Simulation summary

Compound; Case; Method; Remark; Result
Ru(0001) fully covered with fcc-site H; "surface Ru atom (bonded to 2 H and 9 Ru, and to F of the adsorbate; level with the adsorbate-free surface's top heavy atom; one of 3 alike) beside reacted F2 (split into HF (with H from the slab, with no bond to the surface) and F (on Ru)), adsorbed at an areal density of 0.99/nm²"; RPBE ΔSCF on r2SCAN+rVV10 geometries; "its lab check passed, but had no case like this; other products may be lower"; "Ru 3d5/2 core-level binding energy (CLBE, Fermi-level reference, aligned to one measured peak) 279.88 eV; Ru 3d5/2 binding energy shift relative to the substrate peak -0.12 eV"
bare RuAl(110); "surface Ru atom (bonded to H, 6 Al and 4 Ru, and to C and B of the adsorbate; 0.1 Å above the adsorbate-free surface's top heavy atom; one of 2 alike) beside intact adsorbed BMe3, coverage 1.00 per nm²"; RPBE ΔSCF on r2SCAN+rVV10 geometries; "its lab check passed, but had no case like this; its calibration, in a metal, may not carry over"; Ru 3d5/2 core-level binding energy (CLBE, Fermi-level reference, aligned to one measured peak) 278.89 eV